At the r2SCAN+rVV10 level, a polar Pca2_1 Hf0.5Zr0.5O2(111) slab between the (0001) faces of two ruthenium electrodes shorted together (6 cation planes thick, ordered alloy, hcp Ru strained to fit the film, abrupt single-domain model, polarization counted from cubic fluorite, with Mo in place of all the outermost cations and 1 O added for each outermost cation at its top interface, polarized away from the top interface, at the interface that the polarization points toward) (remark: not checked against measurements) shows an areal density of contacts from the film's O to the electrode's Ru of 6.6 per nm², a shortest length of contacts from the film's O to the electrode's Ru of 2.05 Å, a mean length of contacts from the film's O to the electrode's Ru of 2.09 Å, an areal density of contacts from the film's Zr to the electrode's Ru of 17.7 per nm², a shortest length of contacts from the film's Zr to the electrode's Ru of 2.98 Å and a mean length of contacts from the film's Zr to the electrode's Ru of 3.43 Å.
According to r2SCAN+rVV10, a shorted capacitor of polar (Pca21) HfO2 (111) between Ru(0001) electrodes (6 cation planes thick, hcp Ru strained to fit the film, abrupt single-domain model, polarization counted from cubic fluorite, with 1/2 F added for each outermost cation at its top interface, polarized away from the top interface, at the interface that the polarization points away from) (remark: not checked against measurements) has an areal density of contacts from the film's O to the electrode's Ru of 11.1 per nm², a shortest length of contacts from the film's O to the electrode's Ru of 2.01 Å, a mean length of contacts from the film's O to the electrode's Ru of 2.17 Å, an areal density of contacts from the film's F to the electrode's Ru of 2.2 per nm², a shortest length of contacts from the film's F to the electrode's Ru of 2.02 Å and a mean length of contacts from the film's F to the electrode's Ru of 2.02 Å.